Simulation summary

1. non-crystalline InGaZnO₄ formed by cooling at 3 kelvin per picosecond, O atom (neighbours Ga at 1.82 Å (which has 4 O), Ga at 1.83 Å (4 O), Zn at 2.00 Å (4 O)), defect-free, melt-quenched sample 7, broadened by 1 eV, energy scale aligned to the experimental peak of ZnO: r2SCAN with a full core hole (remark: such values missed their lab check; a learned potential made the glass) onset of the O K-edge absorption (where the cross-section reaches 0.25 Mb) 532.55 eV, centroid of the O K-edge absorption (over 528 to 548 eV) 538.92 eV, peak energy of the O K-edge absorption (1st of 2 peaks) 535.6 eV, peak energy of the O K-edge absorption (2nd of 2 peaks) 537.9 eV